DFT results

Si-substituted ZnO (P63mc, Zn-site dopant fraction 1.39%, dopant density 5.9×10²⁰ cm⁻³) (periodic impurity array (q = 0), undoped r2SCAN latt. params., site sym. 3m) was studied in r2SCAN (remark: not checked against measurements), where its mean radius R1 of the first coordination shell of Si equals 1.662 Å, its minimum nearest-neighbour distance of Si equals 1.662 Å, its largest distance from Si to a nearest neighbor equals 1.663 Å, its off-centre displacement of silicon equals 0.01 Å and its mean bond distance between the atom to be replaced and its first neighbours in the perfect host crystal equals 1.973 Å. Within r2SCAN, GaAs (F-43m) with Si on 3.12% of the As sites (6.9×10²⁰ cm⁻³) (periodic array of neutral dopants, at the undoped r2SCAN lattice, site symmetry -43m) (remark: not checked against measurements) is found to have a mean radius R1 of the first coordination shell of Si of 2.380 Å, an off-centre displacement of silicon of 0.00 Å and a mean bond distance between the atom to be replaced and its first neighbours in the perfect host crystal of 2.454 Å. Within r2SCAN, InAs (F-43m) with Si on 3.12% of the In sites (5.6×10²⁰ cm⁻³) (periodic array of neutral dopants, at the undoped r2SCAN+rVV10 lattice, site symmetry -43m) (remark: not checked against measurements) is found to have a mean radius R1 of the first coordination shell of Si of 2.418 Å, an off-centre displacement of silicon of 0.00 Å and a mean bond distance between the atom to be replaced and its first neighbours in the perfect host crystal of 2.634 Å.